{"formula": "monoclinic HfO2", "sg": "P2_1/c, No. 14", "case": "strontium substitutional on hafnium, net spin 2 μB at charge +2 and 1 μB at charge +1, in a metastable form at charge +1", "xc": "hybrid DFT (HSE06)", "remark": "from an extrapolated curve; such values missed their lab check", "relaxation energy (charge +2, from the geometry of charge +1) [eV]": 1.09, "Huang Rhys factor (charge +2, from the geometry of charge +1)": 30}